Computed values

The (10-14) surface of KTaN2 in R-3m was studied in r2SCAN+rVV10, where its specific surface energy equals 0.83 J/m2. The (1-10) surface of La7Sc8ThO24 in P-1 was studied in r2SCAN, where its specific surface energy equals 1.16 J/m2. The (10-14) surface of Ba3SnSi3Se in R3c was studied in r2SCAN+rVV10, where its specific surface energy equals 0.50 J/m2. Within r2SCAN, the (10-10) surface of NiAs-type PtSb in P63/mmc is found to have a specific surface energy of 0.61 J/m2. The (111) surface of Cs3W2Si2N8 in I-42d was studied in r2SCAN, where its specific surface energy equals 1.03 J/m2. Within r2SCAN+rVV10, the (02-21) surface of Cs6SnO in R3m is found to have a specific surface energy of 0.18 J/m2. Within PBEsol, the (21-31) surface of La3Mg3Ni2Ag in P-62m (non-spin-polarized) is found to have a specific surface energy of 1.00 J/m2. Within r2SCAN, the (221) surface of HfRe in Pm-3m is found to have a specific surface energy of 2.91 J/m2.